According to vdW-DF-cx, POBr [P4/nmm] has an average volume per atom of 16.1 Å^3/atom.

According to PBEsol+D3(BJ), ordered Sn2.5Si0.5Pb2 [R3m] has an average volume per atom of 34.5 Å^3/atom.

At the DFT (PBEsol) level, VW3 [Immm] shows an average volume per atom of 15.0 Å^3/atom.

At the PET-OMat-S (machine-learned potential) level, calcium disulphide [C2/c] shows an average volume per atom of 22.8 Å^3/atom.